Calculated properties

| Compound | Symmetry | System | Method | Remark | Result |
|---|---|---|---|---|---|
| AgCu$_3$Al$_2$ | #156 | - | GGA-PBEsol | - | DOS within ~0.4 eV of E$_F$ 0.299 states/eV per atom |
| In5S8 | I-4m2 | - | OFR2 | - | DOS within ~0.4 eV of E$_F$ 0.719 states/eV per atom |
| Ag$_6$Cu$_5$Al | #38 | neutral vacancy on the Cu sublattice (next to 4 Ag and 8 Cu), 36-atom cell | r²SCAN | - | DOS within ~0.4 eV of E$_F$ 0.297 states/eV per atom |
| Au$_2$Cu$_2$Sn | #127 | neutral vacancy on the Sn sublattice, 30-atom cell | GGA-PBEsol | - | DOS within ~0.4 eV of E$_F$ 0.292 states/eV per atom |
| Ta2MnSe4 | P-1 | - | r²SCAN | - | DOS within ~0.4 eV of E$_F$ 0.283 states/eV per atom; highest spin magnetic moment among all atomic sites 4.164 μB |
| MgAlFe2Ni4C2 | I4/mmm | - | rev-vdW-DF2 | - | DOS within ~0.4 eV of E$_F$ 0.556 states/eV per atom |
| Fe3Co5Ni2 | Cm | - | GGA-PBEsol | - | DOS within ~0.4 eV of E$_F$ 1.228 states/eV per atom; spin polarization around the Fermi energy -32.65 %; highest spin magnetic moment among all atomic sites 2.379 μB |
| CaLa$_{13}$Zr$_2$ | #38 | close pair | HSEsol | - | DOS within ~0.4 eV of E$_F$ 1.214 states/eV per atom |
| RuRhCo | #107 | - | r²SCAN | - | DOS within ~0.4 eV of E$_F$ 1.145 states/eV per atom; spin polarization around the Fermi energy -8.44 %; highest spin magnetic moment among all atomic sites 1.947 μB |
| Hf5ZrTi2N4 | P1 | neutral Ti vacancy, 36-atom cell | vdW-DF3-opt1 | - | DOS within ~0.4 eV of E$_F$ 0.541 states/eV per atom |
| Mg$_3$ScZr$_2$ | #12 | neutral Sc antisite on the Zr site (next to 5 Mg, 1 Sc and 6 Zr), 36-atom cell | WC | - | DOS within ~0.4 eV of E$_F$ 0.949 states/eV per atom |
| Ni$_6$InSb | #187 | neutral vacancy on the Ni sublattice (site 1 of 2), 24-atom cell | rMS-RPBEl | - | DOS within ~0.4 eV of E$_F$ 0.917 states/eV per atom |
| Pd$_7$Ge | #225 | neutral vacancy on the Ge sublattice, 32-atom cell | vdW-DF2 | - | DOS within ~0.4 eV of E$_F$ 1.411 states/eV per atom |
| Fe$_2$Pt$_3$Ni$_4$ | #12 | - | GGA-PBEsol | - | DOS within ~0.4 eV of E$_F$ 1.046 states/eV per atom; spin polarization around the Fermi energy -39.34 %; polycrystalline shear modulus in the Voigt-Reuss-Hill approximation 96.23 GPa; Hill Young's modulus E$_H$ 253.9 GPa; maximum zone-centre phonon frequency ω$_{max}$ of the modelled cell 254.0 1/cm; highest spin magnetic moment among all atomic sites 2.878 μB |
| Hf$_5$Te$_8$ | #12 | - | r²SCAN | - | DOS within ~0.4 eV of E$_F$ 0.452 states/eV per atom |
| NbV$_2$Ga$_2$ | #127 | substitutional Fe impurity at the vanadium site, 1 in 12 | HSE | - | DOS within ~0.4 eV of E$_F$ 0.357 states/eV per atom; spin polarization around the Fermi energy -37.69 %; cell spin magnetic moment 9.561 μB; highest spin magnetic moment among all atomic sites 2.943 μB |
| ordered Zr$_{0.5}$Ti$_{0.5}$Ag$_4$ | #12 | - | optB86b-vdW | - | DOS within ~0.4 eV of E$_F$ 0.513 states/eV per atom |
| Ni3GeS2Se2 | C2 | - | HSE | - | DOS within ~0.4 eV of E$_F$ 0.553 states/eV per atom |
| TiMoCu | #129 | neutral Mo antisite on the Cu site, 24-atom cell | GGA-PBEsol | - | DOS within ~0.4 eV of E$_F$ 0.653 states/eV per atom |
| 1T-TaS2 | P-3m1 | Mo substituting for Ta, 1 in 9 | rVV10 | doubtful: a reported test of magnetic order or of stability may not show what is said of it | DOS within ~0.4 eV of E$_F$ 0.375 states/eV per atom |
| Zr$_4$CoCu$_3$ | #25 | - | r²SCAN | - | DOS within ~0.4 eV of E$_F$ 0.932 states/eV per atom |
| Hf$_2$W$_2$C$_3$Si | #194 | substitutional Nb impurity at the W site, 8.33% Nb | LAK | - | DOS within ~0.4 eV of E$_F$ 0.329 states/eV per atom |
| Pd$_{16}$AgAu | #12 | - | MS-B86bl | - | DOS within ~0.4 eV of E$_F$ 1.594 states/eV per atom |
| A15 trimolybdenum silicide | - | substitutional Pb impurity at the Si site, 1 in 8 | OFR2 | - | DOS within ~0.4 eV of E$_F$ 0.504 states/eV per atom |